DFT results

We ran r2SCAN+rVV10 on monoclinic Bi2ICl in C2/m, No. 12 and found that its magnetic moment is 0.00 Bohr magnetons per atom.